DFT results

We ran DFT (r2SCAN) on ZrSi3O8 [Fmm2] and found that its length of lattice vector a is 5.447 angstrom, its lattice constant b is 12.92 angstrom, its lattice parameter c is 13.96 angstrom, its mass density is 2.052 g cm⁻³, its ⟨dNN⟩ is 1.638 angstrom and its distance from silicon to the closest atom in its first coordination shell is 1.606 angstrom.

When Lu6AuCd [Pm-3] (at 6 GPa) is calculated with DFT-PBE, the length of lattice vector a is 5.736 angstrom, the mass density is 11.96 g cm⁻³, the ⟨dNN⟩ is 2.937 angstrom, the distance from lutetium to the closest atom in its first coordination shell is 2.847 angstrom, the maximum distance from Lu to its first-shell neighbors is 3.512 angstrom and the relative volume change is -8.760 %.

When PbSnSSe [Amm2] (+0.8% uniaxial strain along [100]) is calculated with rev-vdW-DF2, the length of lattice vector a is 4.324 angstrom, the lattice constant b is 4.193 angstrom, the lattice parameter c is 11.73 angstrom, the mass density is 6.824 g cm⁻³, the ⟨dNN⟩ is 2.725 angstrom and the distance from selenium to the closest atom in its first coordination shell is 2.697 angstrom.

We ran DFT-PBE on Ba2Hf2O5S [I4/mmm] (-2.25% uniaxial strain along [110]) and found that its length of lattice vector a is 5.911 angstrom, its lattice parameter c is 9.300 angstrom, its mass density is 7.604 g cm⁻³, its ⟨dNN⟩ is 2.309 angstrom, its distance from oxygen to the closest atom in its first coordination shell is 2.066 angstrom and its maximum distance from O to its first-shell neighbors is 2.136 angstrom.